Calculations on manganese(II) nitride [No. 139] (under uniaxial strain of +3% in the [001] direction) with DFT (PBEsol) (remark: not the ground state) yield a mean atomic volume of 9.4 Å^3/atom.

With DFT (PBEsol), we obtain for MnIr2Al3 [P4/mmm] (-3.6% biaxial strain in the (110) plane) a cell length a of 2.933 Å, a length of lattice vector c of 8.647 Å, a crystal density of 11.63 g/cm^3, a ⟨d_NN⟩ of 2.457 Å, a minimum first-shell distance around Al of 2.422 Å and a longest Al–neighbour distance in the first coordination sphere of 2.972 Å.